First-principles data

| formula | space group | case | functional | remark | result | expt. |
|---|---|---|---|---|---|---|
| Pb3Zr10B16 | P3m1, No. 156 | - | r²SCAN | - | ΔE vs. competing phases 31 meV per atom | - |
| (0001)-oriented GaSiAsSe surface | R3m, No. 160 | - | r²SCAN | - | surface energy γ 0.03 J/m^2 | - |
| Cu2Pt4Rh | R-3m, No. 166 | - | r²SCAN | - | volume 14.1 A^3/atom | - |
| Ga2CuIr | Fm-3m, No. 225 | - | r²SCAN | - | formation energy from the elements -0.21 eV/atom | - |
| As2S3 | I2_13, No. 199 | - | r2SCAN+rVV10 | - | calculated VBM–CBM gap 2.42 eV | As2S3 (phase not stated): band gap = 2.5 eV (single crystal, indirect, optical absorption) |
| Ti6Li11O18 | P2_1/m, No. 11 | - | r2SCAN+U | - | volume 9.1 A^3/atom | - |
| (331)-oriented pyrochlore Gd2Ge2O7 surface | - | - | r²SCAN | may be polar | surface energy γ 1.46 J/m^2 | - |
| As2Te3 | C2, No. 5 | - | G0W0 with spin-orbit coupling | - | calculated VBM–CBM gap 0.61 eV | As2Te3 (C2/m): band gap = 1.0 eV (298 K) |
| Ti3Hf2RbC4O2 | P-3m1, No. 164 | - | r²SCAN | - | calculated VBM–CBM gap 0.00 eV | - |
| CdGeAs2 | Pna2_1, No. 33 | - | HSE | - | calculated VBM–CBM gap 0.58 eV | CdGeAs2 (I-42d): band gap = 0.54 eV (298 K) |
| KTl3Zn2B4O10 | P-1 | - | r²SCAN | - | modulus of elasticity in shear 7 GPa; E 20 GPa | - |
| Cs3LiCu2Te2S | Cmcm | (110) surface | r²SCAN | - | surface energy γ 0.18 J/m^2 | - |
| LuLaSe3 | P2_1/m, No. 11 | - | HSE | - | calculated minimum direct energy gap 2.09 eV; calculated band gap including spin-orbit coupling 1.54 eV | - |
| Sn2GeS3 | Pnma | - | HSEsol | - | volume 22.5 A^3/atom | - |
| YInO3 | P63cm | (11-20) surface, slab: large | the study of adsorption in HSE06 (starting from r2SCAN's structures) | - | energy of adsorption of OH from the Heyd–Scuseria–Ernzerhof (HSE06) functional 1.46 eV | - |
| CuBiI4 | P4_122, No. 91 | - | HSE | - | calculated VBM–CBM gap 2.31 eV | - |